GGA-PBEsol predicts that Pt_Ag^0 in PtAgF6 (space group R-3) (32-atom supercell) has a D(E) averaged from about 0.4 eV below to about 0.4 eV above EF of 0.652 states/eV per atom.

r²SCAN+SOC gives V_Hf^0 in Hf2Mo4CN5 (space group C2) (36-atom supercell) a D(E) averaged from about 0.4 eV below to about 0.4 eV above EF of 0.324 states/eV per atom.